Calculated properties

Calculations on monoclinic RuPtGeSi (P21, No. 4) with GGA-PBE yield a shortest distance from Pt to its first shell of neighbours of 2.512 Å and a longest distance from Pt to its first shell of neighbours of 3.078 Å. With GGA-PBEsol, we obtain for monoclinic ZrPt2NiGe4 (Pm, No. 6) a shortest distance from Pt to its first shell of neighbours of 2.511 Å and a longest distance from Pt to its first shell of neighbours of 3.049 Å.